freestanding ZrO2 membrane with (001) faces and 6 cation layers, derived from the polar oIII polymorph (Pca2_1), bulk polarization along c, 1×2 supercell (53 Å²) containing 2 La in place of Zr in the central layers and 1 O vacancy, with 2 OH⁻ bound to the positive termination and as many H⁺ to the negative by r2SCAN on r2SCAN+rVV10 geometries (remark: not checked against measurements; the doped film is only metastable; includes a rearrangement of a face; sensitive to the arrangement of H; its sign can depend on which middle layer the dopants took) → ΔE_vac(doped) − ΔE_vac(undoped) with ΔE_vac taken as positive minus negative polar face -1.46 eV
freestanding Hf0.5Zr0.5O2 membrane with (001) faces and 6 cation layers, derived from the polar oIII polymorph (Pca2_1), polar axis c, Hf and Zr in alternate planes, 1×2 cell, with 2 × (OH⁻ added on the positive face and H⁺ added on the negative face), doped with 1 Y for Hf and 1 interstitial H per 53 Å² cell, dopants in the outermost cation layer at the polarization's positive face by r2SCAN on r2SCAN+rVV10 geometries (remark: not checked against measurements; includes a lasting rearrangement of the host; sensitive to the arrangement of H) → ΔE_vac(doped) − ΔE_vac(undoped) with ΔE_vac taken as positive minus negative polar face -0.52 eV